InAlTe₃(100) surface in P2₁/c, slab thickness = 12.4 Å by GGA-PBEsol → specific surface energy 0.16 J/m²
HfZr₄CN₄(010) surface in Imm2, slab thickness = 6.8 Å by HSE03 (remark: doubtful: it includes the strain energy of another functional's geometry) → specific surface energy 1.55 J/m²
La₃RhIn₃Sn₂(101̄0) surface in P6̄2m, slab thickness = 19.9 Å by r²SCAN → specific surface energy 0.78 J/m²
Nb₅Ir₄Pd(110) surface in P4/mmm, slab thickness = 4.0 Å by r²SCAN → specific surface energy 2.60 J/m²
HfIn₂(010) surface in Cmmm, slab thickness = 20.2 Å by HSE (remark: doubtful: it includes the strain energy of another functional's geometry) → specific surface energy 1.19 J/m²
SrGa₂Al(010) surface in Pnma, slab thickness = 10.4 Å by HSE (remark: doubtful: it includes the strain energy of another functional's geometry) → specific surface energy 0.95 J/m²
AsTe₂(112̄0) surface in P3̄m1, slab thickness = 14.5 Å by PET-OMat-S (machine-learned potential) → specific surface energy 0.22 J/m²
Co3Pt5 in P4/mmm, (110) surface, 5.7 Å film by BEEF-vdW (remark: doubtful: it includes the strain energy of another functional's geometry) → specific surface energy 2.08 J/m²